First-principles data

compound	space group	case	theory	remark	result
Ti2Ni2Al	P4/mbm	(100) surface, 13.4 Å film	SevenNet-l3i5 (machine-learned potential)	-	γ<sub>surf</sub> 1.84 J m⁻²
ZrTiPd	P4/mmm, #123	neutral zirconium vacancy defect (Vac<sub>Zr</sub>), 54 atoms/cell	r2SCAN+SOC	-	DOS within ~0.4 eV of E<sub>F</sub> 0.803 states/eV per atom
ZnSn<sub>2</sub>	Fm-3m, #225	-	hybrid DFT (HSE06)	doubtful	DOS within ~0.4 eV of E<sub>F</sub> 0.266 states/eV per atom
Sr<sub>4</sub>Bi<sub>2</sub>S	I4/mmm, #139	-	DFT (LDA)	-	volume per atom 35.6 Å3/atom